Computed values

diamond-cubic germanium [Fd-3m, #227], substitutional yttrium, charge state +1, Y relaxed off-center; DFT-r2SCAN; distance from Y to Ge (the nearest Ge among the neighbors of Y and of its starting site): 2.69 Å; distance from Y to Ge (the 2nd nearest Ge among the neighbors of Y and of its starting site): 2.76 Å; distance from Y to Ge (the 3rd to 4th nearest Ge among the neighbors of Y and of its starting site): 2.85 Å